Calculated properties

Crystal & Case & Functional & Remark & Core-level Ta 4f7/2 binding-energy shift (relative to the substrate's own line) [eV] & Initial-state part of the Ta 4f7/2 shift (relative to the substrate's own line) [eV] & Final-state (screening) part of the Ta 4f7/2 shift (relative to the substrate's own line) [eV] \\
\hline
bare, distorted (100) surface of cubic TaN & surface Ta atom (bonded to 5 N, and to F and Mo of the adsorbate; 0.2 Å below the adsorbate-free surface's top heavy atom) beside reacted MoF6 (split into F5Mo (on N and Ta) and F (on Ta)), coverage 0.65 per nm² & r2SCAN ΔSCF on r2SCAN+rVV10 geometries & its lab check passed, but had no case like this; the thin slab distorts; the surface is metastable, as it has a lower form; the slab is probably too thin, so it may be 0.4 eV off; other products may be lower & 0.40 & 0.05 & 0.35 \\